Calculated properties

crystal  case  functional  remark  quadrupole coupling C_Q of ⁷¹Ga [MHz]
low-density amorphous InGaZnO4 (5.53 g/cm³)  Ga atom (bonded to 4 O; 3.71 Å from the defect) at interstitial H (charge +1; as a hydroxyl; nearest metals Zn at 2.3 Å, Zn at 2.4 Å, In at 2.5 Å, Ga at 2.7 Å and Ga at 3.4 Å)  HSE06 on r2SCAN geometries  such values missed their lab check; a learned potential made the glass  13.3